Simulation summary

r2SCAN+rVV10 gives BrCoTm [No. 164] (remark: 4f moments left out; the magnetic order is undecided) a net magnetic moment μ of 0.4 Bohr magnetons per atom. a learned potential, Reuss's bound at 300 K, on a structure that the potential relaxed and DFT didn't predicts that half-Heusler AsIrZr has a KR (300 K, MLIP) of 175.9 GPa. diffusion Monte Carlo on cohesion (with LDA's fixed nodes, against r2SCAN+rVV10) gives Li₃P₁₁ [No. 146] a DMC correction to E_coh of -0.19 eV/atom. r²SCAN gives Fe₂GaMn [No. 71] (remark: the magnetic order is undecided) a net magnetic moment μ of 2.1 Bohr magnetons per atom. r2SCAN+U gives NbO₆V₂ [No. 38] a theoretical bandgap energy of 0.5 eV. r²SCAN predicts that Sr2Sc2O5 [Ima2] has a net magnetic moment μ of 0.0 Bohr magnetons per atom. r²SCAN gives C₂HfZr₂ [No. 15] a net magnetic moment μ of 0.0 Bohr magnetons per atom. In experiments on Cu2ZnGeS4 (I-42m), the density is 4.354 g/cm³ (stannite, 300 K, X-ray). r²SCAN predicts that stannite Cu2ZnGeS4 [I-42m] has a density ρ of 4.41 g cm⁻³, an energy relative to the most stable decomposition products of -1 meV/atom and an atomization energy per atom of 3.68 eV/atom. diffusion Monte Carlo on cohesion (with LDA's fixed nodes, against r2SCAN+rVV10) gives LiMgAlF6 [P321] a DMC correction to E_coh of -0.05 eV/atom. AFQMC on cohesion (with the RPA's size correction) predicts that CdMg₅O₆ [No. 12] has an auxiliary-field QMC cohesive energy E_coh of 4.807 eV/atom and a correlation share of E_coh of 33 %. r²SCAN predicts that C₃GaTi₆ [No. 11] has a density ρ of 4.97 g cm⁻³, an energy relative to the most stable decomposition products of 106 meV/atom, an atomization energy per atom of 6.10 eV/atom and a N(EF) of 0.49 per eV per atom. r²SCAN predicts that K2NaYF6 [Fm-3m] has a density ρ of 3.04 g cm⁻³, an energy relative to the most stable decomposition products of 50 meV/atom and an atomization energy per atom of 4.77 eV/atom. r²SCAN gives rock salt BiSc a bulk modulus K of 64 GPa. HSE predicts that BaCuErSe₃ [No. 63] (remark: 4f moments left out) has a net magnetic moment μ of 0.0 Bohr magnetons per atom. GGA-PBEsol predicts that AlFe₂Ni₅ [No. 123] has a self-consistent magnetic anisotropy field (PBEsol) of -1.40 T, a dimensionless magnetic hardness parameter from a self-consistent PBEsol calculation of 0.00, a BH_max limit (SCF, PBEsol) of 0 kJ/m³ and a magnetization μ_0M (PBEsol) of 0.92 T. r²SCAN predicts that Ni₂ScSi₂ [No. 139] has a V/N of 14 Å^3/atom.